Calculated properties

DFT (PBEsol) gives alpha-Ga₄GeO₈ a m_e* of 0.26 m0. DFT (PBEsol) gives orthorhombic SnPbSi₂Ge₄ [#42] (-4.5% biaxial strain in the (001) plane) a longest Pb bond length in the first coordination shell of 2.637 angstrom and a strain along the (001) plane normal of 3.893 %. GW (G₀W₀@PBE) gives NiAs-type MgTe (at 3 GPa) a calculated electronic band gap of 1.5 eV. Experimentally, MgTe (phase not stated) at ambient pressure has a band gap of 3.5 eV (approximate value). DFT (PBEsol) predicts that hexagonal Ca₂Y₂CBi₂ [#187] has a density of 5.578 g/cm3, an average nearest-neighbor distance of 2.763 angstrom, a lattice parameter along the a axis of 4.370 angstrom, a c of 12.38 angstrom and a mean distance between the bismuth site and the 6 closest atoms of 3.132 angstrom. DFT (PBEsol) predicts that a sheet of GeBi2SeTe3 (remark: doubtful) has an electron affinity (EA) of 4.4 eV. WC predicts that a 2D sheet of MoReS₄ has a work function of 4.5 eV. PBE0@PBE gives monoclinic Y₂O₃ [#11] (+0.75% biaxial strain in the (010) plane) a calculated minimum direct energy gap of 5.307 eV. Measurements on unstrained Y2O3 (Ia-3) find a band gap of 5.5 eV. r²SCAN+D3(BJ) predicts that triclinic Se₅S [#1] (+1% uniaxial strain along [001]) (remark: doubtful) has a lattice parameter along the a axis of 4.269 angstrom. DFT (PBEsol) predicts that 2H-YCuO₂ (at 9 GPa) (remark: doubtful) has a directionally averaged hole effective mass (harmonic mean) of 6.076 m0. DFT (r2SCAN) predicts that monoclinic Cu₂CdSnO₄ [#12] has a mean atomic volume of 14 A^3/atom. DFT (PBE) gives tetragonal Y₂GaInN₄ [#119] (on the lattice of Y2ScInN4) a m_e* of 0.15 m0. vdW-DF-C09 gives monoclinic TiTaSi₄ [#6] a calculated electronic band gap of 0.0 eV. DFT (PBEsol) predicts that thortveitite-type Ca2As2O7 [C2/m] has a m_e* of 0.52 m0. DFT (r2SCAN) predicts that a 2D sheet of GeSc₂Se₂Te₂ (remark: doubtful) has a work function of 4.7 eV. PBE+U gives hexagonal EuCu₉Zn₂ [#194] a mean atomic volume of 15 A^3/atom. DFT (PBEsol) predicts that tetragonal Ba₂TiSnO₆ [#123] has a mean atomic volume of 13 A^3/atom. r²SCAN+D3(BJ) predicts that MoTaS4 [P-6m2] has a C33 of 56.23 GPa, a C44 of 11.81 GPa and a Poisson's ratio ν_H in the Hill approximation of 0.252. DFT (r2SCAN) predicts that TaSnW2S8 [Pmm2] (remark: doubtful: it includes the strain energy of another functional's geometry) has a formation energy per atom of -0.7 eV per atom. DFT (PBE) gives Pd3Cd3As2 [Pm] an electronic DOS g(E_F) of 0.436 states/eV per atom. WC predicts that monoclinic InGaPBi [#8] (remark: doubtful: it includes the strain energy of another functional's geometry) has a formation energy per atom of -0.1 eV per atom. DFT (PBEsol) gives silver subfluoride (Ag2F) [P-3m1] a C33 of 245.5 GPa, a C44 of 30.99 GPa, a Poisson's ratio ν_H in the Hill approximation of 0.382, a speed of sound (longitudinal, polycrystalline) of 4.122 km/s, an aggregate shear-wave velocity V_S of 1.804 km/s and a Debye characteristic temperature from elastic data of 249.6 K. DFT (PBE) predicts that trigonal Ge₂InGaSe₅ [#156] (remark: doubtful: it includes the strain energy of another functional's geometry) has a formation energy per atom of -0.3 eV per atom. DFT (PBEsol) gives rhombohedral BaSrO₂ [#166] (+2.25% shear strain between [0001] and [11-20]) a wavenumber of the lowest-lying optical phonon at the Brillouin zone centre (negative if imaginary) of 78.52 1/cm. DFT-LDA predicts that a sheet of HfZrN2Br2 (+6% uniaxial strain in its plane, at right angles to a shortest lattice vector, other dimensions held) has a strain energy per atom of 31.71 meV/atom and a uniaxial stress (tension positive) of 8.886 N/m.